Computed values

Ti2PBi (P63/mmc), Te-for-P substitution (Te_P), sublattice concentration 1/8
functional: MS0
N(E) within ~0.4 eV of EF: 0.465 states/eV per atom

IrCo6Pt (P-6m2), neutral vacancy on the Co sublattice (V_Co) (site 1 of 2), 24-atom cell, μi = μi(pure element)
functional: DFT-PBEsol
E_form: 1.96 eV

K2YBiS4 (P2/m), neutral vacancy on the K sublattice (V_K) (site 1 of 2), 32-atom cell, μi = μi(pure element)
functional: DFT-PBEsol
E_form: 3.14 eV

CePd2Si2 (I4/mmm), (100) surface, 4.1 Å film
functional: DFT-PBEsol
E_surf: 1.68 J m-2

Ru2NiCu (P4/mmm)
functional: r2SCAN+rVV10
N(E) within ~0.4 eV of EF: 1.161 states/eV per atom

La2Pt4Zn3Al (P-4m2)
functional: DFT-r2SCAN
N(E) within ~0.4 eV of EF: 0.555 states/eV per atom

SnGeSe3 (P-31m), Bi substituting for Sn, 1 in 6
functional: DFT-HSE06
remark: doubtful: the cells may differ in a second way, such as a distortion that only some of them made, so their differences needn't come from the stated change
N(E) within ~0.4 eV of EF: 0.194 states/eV per atom

(010)-oriented V4NiGa surface (Cmmm), 18.6-Å-thick slab
functional: DFT (LDA)
E_vac − EF: 5.52 eV

Fe3Pd13 (Amm2), neutral vacancy on the Pd sublattice (V_Pd) (site 5 of 7), supercell of 32 atoms
functional: DFT-HSE06
N(E) within ~0.4 eV of EF: 0.401 states/eV per atom
DOS spin polarization near EF: -50.15 %
total spin magnetic moment of the cell: 28.78 μ_B
largest on-site spin moment: 3.833 μ_B

Hg3ZnSeTe3 (R3m)
functional: revPBE0
calculated largest Eg near the Fermi energy: 0.674 eV
calculated E_LUMO − E_HOMO: 0.674 eV

Ti9MnGe7 (P-31m), far configuration
functional: HSEsol
N(E) within ~0.4 eV of EF: 0.443 states/eV per atom
DOS spin polarization near EF: -4.55 %
total spin magnetic moment of the cell: 5.43 μ_B
largest on-site spin moment: 3.838 μ_B

In2Ga5As2Sb5 (Imm2), Se substituting for As, 1 in 4
functional: AM05
remark: doubtful: it includes the strain energy of another functional's geometry
ΔE_sub: -0.10 eV

BaCuSn (C2/m)
functional: DFT-r2SCAN
cell parameter a: 13.39 Å
unit-cell edge length b: 4.413 Å
unit-cell parameter c: 6.220 Å
theoretical density: 5.917 g/cm3
average distance from each atom to its closest neighbor: 2.780 Å
interaxial angle β in the conventional cell: 102.5 degrees

Ta2NbV2N5 (P3m1), Ti-for-vanadium substitution (Ti_V) (site 1 of 2), sublattice concentration 1/8
functional: DFT-HSE06
N(E) within ~0.4 eV of EF: 0.177 states/eV per atom

Ag3In (P63/mmc), Sn-for-In substitution (Sn_In), sublattice concentration 1/6
functional: DFT-HSE06
N(E) within ~0.4 eV of EF: 0.275 states/eV per atom

In5Ga3P4As4 (R3m), neutral vacancy on the P sublattice (V_P) (site 1 of 4), supercell of 48 atoms
functional: r2SCAN+D3(BJ)
remark: doubtful
total spin magnetic moment of the cell: 0.976 μ_B

Hf2Ti2Al3 (Cmmm), neutral Al antisite on the Hf site (Al_Hf), 28-atom cell, μi = μi(pure element)
functional: mBEEF
remark: doubtful: it includes the strain energy of another functional's geometry
E_form: 0.72 eV

(110)-oriented Sc4RuAg3 surface (P4/mmm), 9.2-Å-thick slab
functional: DFT-HSE06
remark: doubtful: it includes the strain energy of another functional's geometry
E_surf: 1.41 J m-2

SrAuIn3 (Fmm2)
functional: DFT-HSE06
N(E) within ~0.4 eV of EF: 0.349 states/eV per atom

CuHg2BS4 (I-4), (100) surface, 8.2 Å film
functional: HSE12+SOC
remark: doubtful: a missing or small moment may come from starting with too little spin, or none
E_vac − EF: 5.60 eV

Rb2LiCrBr6 (P-3m1)
functional: PET-OMat-S+D3(BJ) (machine-learned potential)
remark: without LO-TO splitting
highest phonon wavenumber at q = 0 (without LO–TO splitting): 337 cm^-1

ScGe2Sb3Te8 (Cm), two-dimensional crystal, 2-layer
functional: DFT-PBEsol
remark: doubtful
E_vac − EF: 4.47 eV

Ge11C (C2), Ga-for-Ge substitution (Ga_Ge) (site 6 of 6), sublattice concentration 1/22
functional: N12
remark: doubtful: it includes the strain energy of another functional's geometry
ΔE_sub: -0.04 eV

Sc4SiAsS2 (P2/m), P substituting for As, 1 in 4
functional: DFT-r2SCAN
cell parameter a: 6.544 Å
unit-cell edge length b: 3.768 Å
unit-cell parameter c: 6.574 Å
average distance from the dopant site to its 6 nearest neighbors: 2.632 Å
lattice volume change on a per-atom basis: -0.535 %

NiCdF6 (R-3), neutral vacancy on the Ni sublattice (V_Ni), supercell of 32 atoms
functional: DD-r2SCANH
calculated largest Eg near the Fermi energy: 4.119 eV
calculated E_LUMO − E_HOMO: 4.119 eV
total spin magnetic moment of the cell: 4 μ_B
largest on-site spin moment: 0.713 μ_B

Cu8Pt3 (C2/m)
functional: PET-OMat-S (machine-learned potential)
atomic volume: 13.0 Å³/atom

Au3In2Sb (Cmcm), (010) surface, 7.4 Å film
functional: DFT-PBEsol
remark: doubtful
N(E) within ~0.2 eV of EF: 0.541 states/eV per atom

Sn2Ge5Si (P3m1), Sb-for-Sn substitution (Sb_Sn) (next to 4 Ge), with 25% antimony
functional: DFT (LDA)
calculated E_LUMO − E_HOMO: 0.000 eV

(110)-oriented Cu4Zn4Al surface (I4/mmm), 11.0-Å-thick slab
functional: PBEsol+D3(BJ)
calculated energy band gap: 0.00 eV

(100)-oriented ScRu2P2 surface (I4/mmm), 6.0-Å-thick slab
functional: DFT-r2SCAN
E_surf: 2.08 J m-2

(001)-oriented TiCoAl surface (Cmcm), 8.0-Å-thick slab
functional: DFT-r2SCAN
E_vac − EF: 4.20 eV

Co4Pt3 (I4/mmm)
functional: DFT-PBEsol
atomic volume: 12.6 Å³/atom